[scalar-relativistic r2SCAN] an isolated pair of neutral Ba and Ir atoms, lowest electronic state found, the interaction energy over the bare nuclei's repulsion (remark: not checked against measurements): screening function at an interatomic distance of 0.4 Å = 0.0578, screening function at an interatomic distance of 0.45 Å = 0.0454, screening function at an interatomic distance of 0.5 Å = 0.0364, screening function at an interatomic distance of 0.6 Å = 0.0242, screening function at an interatomic distance of 0.7 Å = 0.0162, screening function at an interatomic distance of 0.8 Å = 0.0111
[scalar-relativistic r2SCAN] isolated system of two neutral arsenic atoms, lowest electronic state found, the interaction energy over the bare nuclei's repulsion (remark: not checked against measurements): screening function at an interatomic distance of 2 Å = -0.000474
[scalar-relativistic r2SCAN] isolated neutral Rb–Lu atom pair, lowest electronic state found, the interaction energy over the bare nuclei's repulsion (remark: not checked against measurements): screening function at an interatomic distance of 0.8 Å = 0.0115, screening function at an interatomic distance of 0.9 Å = 0.00810, screening function at an interatomic distance of 1 Å = 0.00576, screening function at an interatomic distance of 1.1 Å = 0.00417, screening function at an interatomic distance of 1.2 Å = 0.00302, screening function at an interatomic distance of 1.3 Å = 0.00222
[scalar-relativistic r2SCAN] isolated neutral As–Hf atom pair, lowest electronic state found, the interaction energy over the bare nuclei's repulsion (remark: not checked against measurements): screening function at an interatomic distance of 0.8 Å = 0.0112, screening function at an interatomic distance of 0.9 Å = 0.00768
[scalar-relativistic r2SCAN] isolated neutral Cl–Lu atom pair, lowest electronic state found, the interaction energy over the bare nuclei's repulsion (remark: not checked against measurements): screening function at an interatomic distance of 1.3 Å = 0.00259, screening function at an interatomic distance of 1.4 Å = 0.00173, screening function at an interatomic distance of 1.5 Å = 0.00108, screening function at an interatomic distance of 1.6 Å = 0.000585, screening function at an interatomic distance of 1.8 Å = -9.58e-05, screening function at an interatomic distance of 2 Å = -0.000482
[scalar-relativistic r2SCAN] an isolated pair of neutral He and Ir atoms, lowest electronic state found, the interaction energy over the bare nuclei's repulsion (remark: not checked against measurements; lacks spin-orbit coupling, which matters here): screening function at an interatomic distance of 1.2 Å = 0.00293, screening function at an interatomic distance of 1.3 Å = 0.00185, screening function at an interatomic distance of 1.4 Å = 0.00123, screening function at an interatomic distance of 1.5 Å = 0.000919, screening function at an interatomic distance of 1.6 Å = 0.000795, screening function at an interatomic distance of 1.8 Å = 0.000486
[scalar-relativistic r2SCAN] isolated neutral Ar–Co atom pair, lowest electronic state found, the interaction energy over the bare nuclei's repulsion (remark: not checked against measurements): screening function at an interatomic distance of 0.5 Å = 0.0668, screening function at an interatomic distance of 0.6 Å = 0.0448, screening function at an interatomic distance of 0.7 Å = 0.0285
[scalar-relativistic r2SCAN] an isolated pair of neutral Sn and Te atoms, lowest electronic state found, the interaction energy over the bare nuclei's repulsion (remark: not checked against measurements): screening function at an interatomic distance of 2.4 Å = -0.000252
[scalar-relativistic r2SCAN] an isolated pair of neutral Rh and Sb atoms, lowest electronic state found, the interaction energy over the bare nuclei's repulsion (remark: not checked against measurements): screening function at an interatomic distance of 0.35 Å = 0.0931, screening function at an interatomic distance of 0.4 Å = 0.0733, screening function at an interatomic distance of 0.45 Å = 0.0595, screening function at an interatomic distance of 0.5 Å = 0.0492, screening function at an interatomic distance of 0.6 Å = 0.0337, screening function at an interatomic distance of 0.7 Å = 0.0225
[scalar-relativistic r2SCAN] an isolated pair of neutral La and Lu atoms, lowest electronic state found, the interaction energy over the bare nuclei's repulsion (remark: not checked against measurements; r2SCAN's free La atom has a configuration that isn't the lowest in CCSD(T)): screening function at an interatomic distance of 1.8 Å = 0.000282, screening function at an interatomic distance of 2 Å = 0.000105, screening function at an interatomic distance of 2.2 Å = 6.91e-06, screening function at an interatomic distance of 2.4 Å = -4.38e-05, screening function at an interatomic distance of 2.6 Å = -7.39e-05
[scalar-relativistic r2SCAN] isolated neutral Ar–V atom pair, lowest electronic state found, the interaction energy over the bare nuclei's repulsion (remark: not checked against measurements): screening function at an interatomic distance of 0.5 Å = 0.0730, screening function at an interatomic distance of 0.6 Å = 0.0521, screening function at an interatomic distance of 0.7 Å = 0.0370
[scalar-relativistic r2SCAN] isolated neutral Ir–Bi atom pair, lowest electronic state found, the interaction energy over the bare nuclei's repulsion (remark: not checked against measurements; lacks spin-orbit coupling, which matters here): screening function at an interatomic distance of 2 Å = 7.59e-06, screening function at an interatomic distance of 2.2 Å = -5.13e-05, screening function at an interatomic distance of 2.4 Å = -7.12e-05